1. bare r-SnO2(110) (rutile phase), surface Sn atom (bonded to 5 O, and to F of the adsorbate; 1.4 Å below the adsorbate-free surface's top heavy atom) beside reacted MoF6 (split into F5Mo (on O and Sn) and F (on Sn)), coverage 0.78 per nm²: HSE06 ΔSCF on r2SCAN+rVV10 geometries (remark: its lab check passed, but had no case like this; its calibration, in a metal, may not carry over; other products may be lower) core-level Sn 3d5/2 binding energy (from the vacuum level of the adsorbate-free surface, calibrated to one measured line) 493.30 eV